First-principles data

Calculations on Sc₆OsBi₂ [P6̄2m] with Eliashberg theory (on r2SCAN's linear response, with PBEsol's spin-orbit correction) yield a coherence length without defects of 29 nm, a product of λ and the phonons' mean square energy in r2SCAN, with any correction for spin-orbit coupling of 167 meV² and a logarithmic mean energy of the phonons that couple in r2SCAN, with any correction for spin-orbit coupling of 9.0 meV.